crystal & system & theory & remark & result \\
\hline
clean (100)-oriented TiN surface & Mo(CO)6 adsorbed on a full inhibitor layer of bis(dimethylamino)dimethylsilane (bound by SiMe2(NMe2)2 → SiC4H12N* + C2H6N*; 1.1 per nm²), less one molecule per cell,, supercell area of 1.78 nm² & transition-state theory on rev-vdW-DF2//r²SCAN+rVV10 & not checked against measurements; its electronic state is in doubt; with estimated vibrations & molecular desorption activation energy from the local Arrhenius slope at 250 °C 1.26 eV; log10(k_des/s⁻¹) for molecular desorption at 150 °C 3.9; log10(k_des/s⁻¹) for molecular desorption at 250 °C 6.8; log10(k_des/s⁻¹) for molecular desorption at 350 °C 8.7 \\
chlorine-functionalized SiO2(101) in the α-cristobalite phase with 4.9 Cl per nm² & MoOCl4 adsorbed, supercell area of 1.63 nm² & r²SCAN+rVV10 & - & shortest molybdenum–chlorine distance, from the molecule to the surface 3.31 Å; Bader charge of the adsorbate -0.02 e \\
amorphous Si3N4 with surface densities of 4.3 NH2 and 4.3 NH per nm² & HfCl4 adsorbed on a full inhibitor layer of octylphosphonic acid (bound by OctPO3H2 + NH2* → PC8H18O3* + NH3; 4.3 per nm²), less one molecule per cell,, supercell area of 1.16 nm² & HSE06-D3(BJ)//r²SCAN+rVV10 & not checked against measurements; one patch of a glass that a learned potential made; the reference layer relaxed to a lower form; the slab has a lower form & adsorption energy of the intact molecule, negative when bound -0.42 eV \\
Cu(111) (clean surface) & reaction TiBr4 → TiBr3* + Br* at a full inhibitor layer of aniline (bound by aniline → C6H6N* + ½ H2; 5.4 per nm²), supercell area of 1.48 nm² & rev-vdW-DF2//r²SCAN+rVV10 & not checked against measurements; a surface atom is drawn up, over an unknown barrier; the inhibitors move aside, over an unknown barrier; the top may be a constrained point on the way into the layer; the top of the way in, as none of the reaction's own was located & transition-state level, with the zero of energy at the separated reactants 2.63 eV; ΔETS = ETS(with inhibitor) − ETS(without inhibitor), best site on each surface 3.81 eV \\
amorphous HfO2 with 6.7 OH/nm² & reaction O-H* + ZrCl4 → O-ZrCl3* + HCl at a full inhibitor layer of (dimethylamino)trimethylsilane (bound by SiMe3(NMe2) + H* → SiC3H9* + C2H7N; 2.5 per nm²), 1.19 nm² supercell, gas pressure 10 Pa & transition-state theory on ωB97M-V//r²SCAN+rVV10 & not checked against measurements; one patch of a glass that a learned potential made; with estimated vibrations & log10 of the net turnover frequency in s⁻¹ at 150 °C, neglecting competing reactions 1.1; log10 of the net turnover frequency in s⁻¹ at 250 °C, neglecting competing reactions 3.0; log10 of the net turnover frequency in s⁻¹ at 350 °C, neglecting competing reactions 2.5 \\
W(110) (clean surface) & reaction [C4H9S]* + Ta(NtBu)(NMe2)3 → NMe2* + [C4H9S]Ta(NtBu)(NMe2)2 (Ta(NtBu)(NMe2)3 = (tert-butylimido)tris(dimethylamido)tantalum) at a full inhibitor layer of butanethiol (bound by BuSH → C4H9S* + ½ H2; 6.1 per nm²), less one molecule per cell,, supercell area of 1.48 nm² & rev-vdW-DF2//r²SCAN+rVV10 & not checked against measurements; from a constrained structure, not a true saddle; the reference layer relaxed to a lower form & transition-state level, with the zero of energy at the separated reactants 5.65 eV; ΔE‡ (from the adsorbed state) 6.27 eV \\
Si(110) surface with each topmost Si atom capped by one hydrogen atom & Si3H8 adsorbed, supercell area of 1.25 nm² & optB88-vdW//r²SCAN+rVV10 & not checked against measurements & adsorption energy of the intact molecule, negative when bound -0.49 eV \\
amorphous MoO3, OH coverage 4.1 nm⁻² (native MoOx model) & reaction C2H5O* + H2 → EtOH + H* at a full inhibitor layer of ethanol (bound by EtOH + OH* → C2H5O* + H2O; 3.4 per nm²), 1.46 nm² supercell, gas pressure 10 Pa & transition-state theory on ωB97M-V//r²SCAN+rVV10 & r2SCAN+rVV10 missed its lab check on layers' densities and losses; one patch of a glass that a learned potential made & activation energy for reaction out of the adsorbed state from the Arrhenius equation at 250 °C 1.74 eV; log10 k_fwd (k_fwd in s⁻¹, adsorbed reactant) at 250 °C -5.9; lg(k_rev/s⁻¹), T = 250 °C 12.1; log10 of the reactive sticking coefficient at 250 °C -18.9 \\
disordered RuO2 layer on Ru(0001), with 3.8 OH per nm² (a model of ruthenium's native oxide), carrying the product of O-H* + MoF6 → O-MoF5* + HF & reaction MoF5* + H2 → MoHF4* + HF, 1.57 nm² supercell, gas pressure 10 Pa & transition-state theory on rev-vdW-DF2//r²SCAN+rVV10 & not checked against measurements; its electronic state is in doubt; one patch of a glass that a learned potential made; the precursor's own reaction is doubtful & activation energy for reaction out of the adsorbed state from the Arrhenius equation at 250 °C 1.21 eV; log10 k_fwd (k_fwd in s⁻¹, adsorbed reactant) at 250 °C -0.6; log10 of the reactive sticking coefficient at 250 °C -14.0 \\
Ru(0001) (clean surface) & reaction [C4H9S]* + SiH(NMe2)3 → NMe2* + [C4H9S]SiH(NMe2)2 (SiH(NMe2)3 = tris(dimethylamino)silane) at a full inhibitor layer of butanethiol (bound by BuSH → C4H9S* + ½ H2; 5.7 per nm²), less one molecule per cell,, 1.57 nm² supercell, gas pressure 10 Pa & transition-state theory on r²SCAN+rVV10 & not checked against measurements; from a constrained structure, not a true saddle; with estimated vibrations & log10(ν / s⁻¹) of the reaction out of the adsorbed state at 250 °C 10.4; log10 k_fwd (k_fwd in s⁻¹, adsorbed reactant) at 250 °C -32.5 \\